When P42/nmc tetragonal HfO2, Mg on 6.25% of cation sites, compensating O vacancies on 3.12% of O sites (epitaxial constraint: polar phase (001), biaxial strain -2%, orientation of lowest energy for this phase, 1 SQS, Hf30Mg2O62) is calculated with r2SCAN+rVV10 (remark: the tetragonal cell is distorted, and is tetragonal only on average), the average QTAIM atomic charge of Mg is 1.77 e, the average QTAIM atomic charge of Hf is 2.73 e and the average QTAIM atomic charge of O is -1.38 e.